DFT results

When thermal ALD of RuAl on Al-terminated RuAl(100) from Ru(Me-amd)2(CO)2, then Al(CH3)3, then H2 (doses: 10 Pa for 2 s then 100 Pa for 10 s then 100 Pa for 10 s, with 5 s purges, Me-amd: N,N'-dimethylacetamidinate) is calculated with a mean-field microkinetic model on r2SCAN+rVV10//rev-vdW-DF2 (worse than guessing on published processes) (remark: this model missed its lab check; depends on steps whose barriers are unknown; growth from the precursor alone may be false; the precursor already loosens a ligand as it lands; the model has no sink for the precursor's carbon, so any that stays limits growth; no growth of RuAl, with solid C favoured; that may be false, as this functional puts deposition too far uphill), the net Al deposition per ALD cycle at 100 °C is 0.00 atoms/nm², the net Ru deposition per ALD cycle at 100 °C is 0.00 atoms/nm², the net Al deposition per ALD cycle at 200 °C is 0.00 atoms/nm² and the net Ru deposition per ALD cycle at 200 °C is 0.00 atoms/nm².